Computed values

We ran r2SCAN on the (101) surface of VMo4Si3 [I4/mcm] (4.3 Å film) and found that its work function is 4.48 eV.
We ran r2SCAN+D3(BJ) on Pt2 S2 Se4 Sn1 [P3m1] and found that its lattice constant a is 3.699 Å and its lattice constant c is 16.59 Å.
When Rh3 Ti2 Y1 [P4/mmm] is calculated with MACE-MPA-0 (machine-learned potential), the elastic constant C44 is 29.83 GPa, the Poisson's ratio (Hill average) is 0.379, the longitudinal speed of sound in a polycrystal is 4.795 km/s, the transverse speed of sound in a polycrystal is 2.118 km/s and the elastic Debye temperature is 277.7 K.
When Ag2 Ge1 Mg1 Se4 (100) [I-4] (14.8 Å slab) is calculated with PET-OMat-S (machine-learned potential), the surface energy is 0.37 J/m².
We ran PBEsol on Cd_Na (5-fold site) in Na2MnP2O7 (disodium manganese diphosphate) [P-1] (site fraction 1/8) and found that its largest spin moment on one atom is 4.318 μB.
We ran PBEsol on Sb2 Sr2 Te1 (101) [I4/mmm] (4.2 Å slab) and found that its theoretical band gap is 0.37 eV.
We ran PBEsol on In4 Pd1 (001) [P4/nbm] (11.6 Å slab) and found that its mean distance to the nearest neighbour is 2.752 Å, its distance between the film's outermost nuclei is 8.658 Å and its shortest distance between two atoms is 2.738 Å.
When V_Pt^{0} (next to 4 Mg and 8 Pt) in Al1 Mg1 Pt6 [P4/mmm] (32-atom supercell) is calculated with HSE06, the density of states within about 0.4 eV of the Fermi level is 0.556 states/eV per atom.
We ran HISS on Y3AgZn2 [P4/mmm] and found that its theoretical band gap is 0.00 eV.
When a neutral As interstitial in In7P3As4 [Imm2] (28-atom cell, from the pure elements) is calculated with r2SCAN, the formation energy is 2.90 eV.
When Lu2GeSiO7 [Cm] is calculated with DD-RSH-CAM, the theoretical widest gap near the Fermi level is 8.220 eV and the theoretical gap between filled and empty levels is 8.220 eV.
When C7 Nb4 Ta3 [R-3m] is calculated with r2SCAN+SOC (remark: doubtful: it includes the strain energy of another functional's geometry), the formation energy is -0.72 eV per atom.
When Ga1 In2 P1 Sb2 (100) [I-4m2] (6.6 Å slab) is calculated with r2SCAN+SOC, the electron affinity is 4.48 eV.
When an ultrathin sheet of Cl1 Hg1 Te1 [P-1] (layer count 4) is calculated with PET-OMAD-S+D3(BJ) (machine-learned potential), the cleavage energy is 0.59 J/m².
When Cs1 Rb1 Sb1 Tl1 [Imm2] is calculated with r2SCAN, the formation energy is -0.45 eV per atom.
When Au3 Pd4 Ta2 [C2/m] is calculated with MS1, the theoretical band gap is 0.00 eV.
We ran r2SCAN on a (10-10) film of La3In2Ge (about 9 Å thick (on the ordered crystal's own axes), with Al for the outermost In) and found that its density of states within about 0.2 eV of the Fermi level is 0.787 states/eV per atom.
We ran vdW-DF-cx on Mo substituting for W in ZrWCoSi2 [I-4m2] (1 in 5) and found that its density of states within about 0.4 eV of the Fermi level is 0.916 states/eV per atom, its spin polarisation near the Fermi level is -14.90 %, its net spin moment of the cell is 4.808 μB and its largest spin moment on one atom is 0.732 μB.
We ran MS1 on Sn_Te (site 3 of 3) in m-gallium monotelluride (site fraction 1/18) (remark: doubtful: it includes the strain energy of another functional's geometry) and found that its substitution energy is 2.39 eV.
When Ca4LaY3Ir4Zn4 [C2] is calculated with SevenNet-l3i5 (machine-learned potential), the bulk modulus is 64 GPa.
We ran r2SCAN on In substituting for Mg (site 2 of 2) in Mg3Zn4O7 [Imm2] (1 in 6) and found that its substitution energy is 3.56 eV.
When Ga substituting for Ge in Nb4GeC2Sb [P-6m2] (1 in 4) is calculated with r2SCAN, the substitution energy is 0.17 eV.
When P_Se in Bi2 Ni3 Se2 [I2_13] (site fraction 1/8) is calculated with HSE06, the density of states within about 0.4 eV of the Fermi level is 0.239 states/eV per atom.
When an ultrathin sheet of As2 Cu1 Se1 [P3m1] (number of layers: 1) is calculated with MGGAC (remark: doubtful), the work function is 4.49 eV.
We ran r2SCAN on Pt2NiPdAu2Ga2 [P4mm] and found that its lattice constant a is 2.892 Å, its lattice constant c is 7.092 Å, its density is 15.24 g/cm³, its mean distance to the nearest neighbour is 2.614 Å, its mean distance from Pd to its 13 nearest neighbours is 2.770 Å and its mean distance from Ni to its 13 nearest neighbours is 2.766 Å.
We ran PET-OMAD-S (machine-learned potential) on Ga4AlPSb4 [R3m] and found that its bulk modulus is 52 GPa.
When a neutral Ca-on-Ir antisite in CaMg4Ir [Pmma] (24-atom cell, from the pure elements) is calculated with r2SCAN, the formation energy is 3.32 eV.
When the (001) surface of Mn6FeCo5 [Immm] (5.9 Å film) is calculated with PBEsol, the surface energy is 2.83 J/m².
We ran LDA on a neutral Mo-on-Te antisite (site 1 of 3) in Mo2STe3 [P-6m2] (48-atom cell, from the pure elements) (remark: doubtful: it includes the strain energy of another functional's geometry) and found that its formation energy is 4.17 eV.
We ran r2SCAN on Al2 C1 In1 (10-10) [P6_3/mmc] (8.1 Å slab) and found that its density of states within about 0.2 eV of the Fermi level is 0.082 states/eV per atom.
When V_Ge^{0} in Ge1 In1 Sb1 Te4 [R3m] (28-atom supercell) is calculated with HSE06, the theoretical widest gap near the Fermi level is 0.456 eV and the theoretical gap between filled and empty levels is 0.000 eV.
We ran PBEsol on V_Si^{0} (site 2 of 4) in ordered Sn0.6Si0.4 [Cm] (30-atom supercell) and found that its density of states within about 0.4 eV of the Fermi level is 0.259 states/eV per atom.